Simulation summary

Calculations on the band of the O-H stretch of weakly hydrogen-bonded OH bonded to Hf (one mode per cell) at the reacting site after the step O-Hf(C5H5)(NMe2)(OH)* + H2O → O-Hf(C5H5)(OH)2* + HNMe2 (earlier: HfCp(NMe2)3 binds at O-H and loses NMe2 as HNMe2, then H2O replaces the grafted group's NMe2 with OH, releasing HNMe2) on OH-terminated α-cristobalite SiO2(101) with 4.9 single Si-OH groups per nm² (simulation cell of 1.6 nm²) with rev-vdW-DF2 (remark: the product may have lower forms) yield an avg. bond length (stretching bonds) of 0.979 Å.

Calculations on the band of the Si-H stretch of SiH bonded to Ge and two Si (one mode per cell) beside the reacting site before the step BH3(g) → BH2* + H* (at two bonded surface atoms (bare Ge and bare Ge)) on otherwise H-covered Si(110) (1.3 nm² cell) with r²SCAN+rVV10 yield an avg. bond length (stretching bonds) of 1.497 Å and a Cartesian IFC between the bonded atoms in the bond direction of 15.6 eV/Å².

Calculations on the band of the symmetric N-H stretch of hydrogen-bonded NH2 bonded to Si (one mode per cell) at the reacting site before the step N-H* + Hf(NMe2)4 → N-Hf(NMe2)3* + HNMe2 on a-Si3N4 with NH2 and NH surface densities of 4.3 and 4.3 nm⁻² (simulation cell of 1.2 nm²) with rev-vdW-DF2 (remark: one small patch, and a learned potential made the glass) yield an avg. bond length (stretching bonds) of 1.018 Å.

Calculations on the band of the C-C stretch of CH bonded to two C, Pt and Ru (mixed with the bend of CH bonded to two C, Pt and Ru; the lower in wavenumber of 2 such; 2 modes per cell) at the reacting site after the step Pt(MeCp)Me3 → C9H15Pt* + H* (Pt(MeCp)Me3 dissociates at a C-H bond of the ring's methyl) on bare Ru(0001) (1.0 nm² cell) with rev-vdW-DF2 (remark: the product may have lower forms) yield an avg. bond length (stretching bonds) of 1.479 Å.